Simulation summary

Ni at the (112̄3)[11̄00] symmetric tilt grain boundary of hcp Ru, one solute atom per 0.83 nm² | DFT-r2SCAN (remark: only its sign was checked against measurements; the host has moments that may be an artifact) | Rice-Wang change in work of separation per solute atom, solute left in its as-cleaved position (negative if embrittling) -0.42 eV | change in ideal work of separation per area, solute remaining where cleavage leaves it -0.08 J/m²
W substituting for Ru at the coincidence interface of RuAl(110) with N-terminated TiN(111), one solute atom per 1.64 nm², matched at 13:21 surface cells, rotated by 11.3°, TiN strained by 1.7% and -1.2% | DFT-r2SCAN (remark: this method missed its lab check; an idealized interface, with no sites tried inside the TiN; the host has moments that may be an artifact) | change in Griffith work of interfacial separation per solute atom (Rice-Wang, negative if embrittling), solute on the RuAl fracture surface 0.21 eV | areal change in work of separation caused by the solute (negative if embrittling), solute on the RuAl fracture surface 0.02 J/m²
Zr substituting for Rh at the Σ3 (111)[11̄0] symmetric tilt grain boundary in RhAl with the CsCl structure, one solute atom per 0.61 nm² | DFT-PBEsol (remark: not checked against measurements; the fracture surfaces are metastable) | Rice-Wang embrittlement energy per solute atom, signed negative for embrittlers and positive for cohesion enhancers, solute at its lowest-energy site on either fracture surface -0.51 eV
Pd at the Σ11 (113)[11̄0] symmetric tilt grain boundary of fcc Ir, one solute atom per 0.86 nm² | DFT-PBEsol (remark: only its sign in r2SCAN was checked against measurements) | Rice-Wang embrittlement energy per solute atom, signed negative for embrittlers and positive for cohesion enhancers, solute at its lowest-energy site on either fracture surface -0.70 eV